DFT results

1. the gas-phase dissociative ionization e⁻ + CH2(SiH3)2 → SiH3CHSiH3 + H⁺ + 2 e⁻, parent molecule: 1,3-disilapropane: PBE0-D3(BJ)//ωB97X-D3(BJ) (remark: not checked against measurements) thermodynamic threshold energy at 0 K 17.70 eV
2. non-crystalline HfSiO₄, reaction Si-O + H2 → Si-H + H-O of one molecule with one Si-O bond, at one typical 1.65 Å bond of the attacked SiO4 unit, leaving O shared by 1 Si and 2 Hf, its other bonds at 95° and 127° to this one: PBE0-D3(BJ) on r²SCAN+rVV10 geometries (remark: a learned potential made the glass) calculated HOMO–LUMO gap at Γ of the initial molecule-free cell 6.71 eV, calculated HOMO–LUMO gap of the reactant-complex cell at Γ 6.73 eV, calculated Γ-point band gap of the product supercell 6.61 eV
3. surface reaction AlH(CH₃)₂Cl(ads) + Rh(PF₃)₂(ads) → Rh(CH₃)(PF₃)₂(ads) + AlH(CH₃)Cl(ads) on Al/Rh-terminated RhAl(110): RPBE//rev-vdW-DF2 (remark: this method puts whole depositions too far uphill; a bond is so stretched that an adsorbate may be little more than its pieces) Δ_rE for separately adsorbed species 0.37 eV
4. AlRu [Pm3̄m], step (edge ∥ [010]) on the (100) surface (Al termination), unreconstructed, one layer high, from the vicinal (401) surface with terraces 11.9 Å wide, second lowest-energy edge termination in PBEsol at midway chemical potentials, whose least coordinated atom is Al with 8 neighbours, with 0.5 fewer Al atoms per period than the crystal and its terraces would have, for the Ru atom with 10 neighbours within 3.09 Å: DFT (PBEsol) outward relaxation perpendicular to the vicinal surface relative to the bulk-terminated position -0.04 Å, average bond length change relative to bulk -1.5 %, ε_d − E_F (occupied states only) -1.96 eV